[HISS] complex of added H and an O dangling bond (two Hf nearest neighbors) in the vicinity of the a-HfO₂/single-layer MoS₂ interface, d_int = 1.5 Å (in a-HfO₂, from interface #2) (remark: one site in one model; shallow levels aren't counted; a lower structure may be missing): q (stable for all EF in the 1L-MoS₂ gap) = 0.00 e